DFT results

With r²SCAN+D3(BJ)-ATM, we obtain for a (110) slab of Ag2In2GeO6 in C2/m, no. 12 (thickness t = 9.4 Å) an electron affinity of 4.02 eV.

With MGGAC, we obtain for a thin film exposing the (001) face of TiSe2 (thickness ≈ 8 Å, S substituted for the outermost Se) an electron affinity of 5.69 eV.

Calculations on the (11-20) surface of RbCaCl3 in R3c (3.8 Å film) with r²SCAN yield an electron affinity of 1.80 eV.

With r²SCAN, we obtain for a (100) slab of YRuO3 in Pnma, no. 62 (thickness t = 11.6 Å) an electron affinity of 4.26 eV.

Calculations on a thin film exposing the (11-20) face of KIrS2 (~11 Å thick, indexed on the ordered crystal's axes) with optPBE-vdW yield an electron affinity of 3.14 eV.

With r²SCAN+D3(BJ), we obtain for the (010) surface of Ag2SnTiS4 in Pmn21 (13.1 Å film) an electron affinity of 4.40 eV.

Calculations on a sheet of CoCl3 in R-3 (2 layers) with DFT-LDA yield an electron affinity of 5.66 eV.

With r²SCAN, we obtain for the (100) surface of RbCrI3 in C2/m (20.4 Å film) an electron affinity of 3.73 eV.

With HSE, we obtain for the (100) surface of Rb2PBr5 in I4mm (7.7 Å film) an electron affinity of 2.78 eV.

With HSE, we obtain for a (100) slab of FrAsSe3 in P21, no. 4 (thickness t = 19.8 Å) an electron affinity of 2.89 eV.

With r²SCAN, we obtain for a Pb substitutional on Sn (Pb_Sn) in a sheet of HfSnPtSe6 (sublattice concentration 1/4) an electron affinity of 5.44 eV.

Calculations on a (010) slab of SiC in Cm, no. 8 (thickness t = 5.9 Å) with WC yield an electron affinity of 4.56 eV. When SiC (4H, P63mc) is measured, the electron affinity is 3.7 eV.

With HSE, we obtain for a (100) slab of K2CdGeSe4 in I-4, no. 82 (thickness t = 7.5 Å) an electron affinity of 3.52 eV.

Calculations on a (010) slab of Cd2OS in Cm, no. 8 (thickness t = 9.7 Å) with r²SCAN yield an electron affinity of 4.65 eV.

With HSE12, we obtain for a (11-20) slab of Ga3N2P in P3m1, no. 156 (thickness t = 8.5 Å) an electron affinity of 3.89 eV.

Calculations on a (001) slab of ScAgSe2 in P212121, no. 19 (thickness t = 19.6 Å) with HSE12s yield an electron affinity of 4.58 eV.